## YLuSc2O6 (#164)
MACE-MPA-0 (machine-learned potential) results
C44: 80.61 GPa
Poisson's ratio (Hill): 0.305
vL (polycrystal): 6.478 km/s
polycrystalline shear wave velocity: 3.429 km/s
Debye temperature from elastic constants: 479.1 K

## CaCu2GeS4 (I-42m)
MACE-MPA-0 (machine-learned potential) results
C44: 22.29 GPa
Poisson's ratio (Hill): 0.380
vL (polycrystal): 4.550 km/s
polycrystalline shear wave velocity: 2.002 km/s
Debye temperature from elastic constants: 244.4 K

## WPt7 (#139)
GFN1-xTB (tight binding) results
C44: 7.61 GPa
Poisson's ratio (Hill): 0.455
vL (polycrystal): 3.354 km/s
polycrystalline shear wave velocity: 0.968 km/s
Debye temperature from elastic constants: 127.2 K

## Mo2FePt9 (P4/mmm)
PET-OMat-S (machine-learned potential) results
C44: 116.4 GPa
Poisson's ratio (Hill): 0.327
vL (polycrystal): 4.374 km/s
polycrystalline shear wave velocity: 2.220 km/s
Debye temperature from elastic constants: 298.1 K

## SrCaPt6Al4 (#191)
HSE results
C44: 69.57 GPa
Poisson's ratio (Hill): 0.272
vL (polycrystal): 4.707 km/s
polycrystalline shear wave velocity: 2.633 km/s
Debye temperature from elastic constants: 333.5 K

## TiCu3Al2 (#194)
SevenNet-0 (machine-learned potential) results
C44: 8.44 GPa
Poisson's ratio (Hill): 0.446
vL (polycrystal): 4.957 km/s
polycrystalline shear wave velocity: 1.547 km/s
Debye temperature from elastic constants: 219.1 K

## Ag8Ga (I4/mmm)
MACE-MPA-0 (machine-learned potential) results
C44: 35.37 GPa
Poisson's ratio (Hill): 0.370
vL (polycrystal): 3.311 km/s
polycrystalline shear wave velocity: 1.505 km/s
Debye temperature from elastic constants: 193.3 K

## Al4SnC2Se (#187)
PET-OMat-S (machine-learned potential) results
C44: 21.99 GPa
Poisson's ratio (Hill): 0.298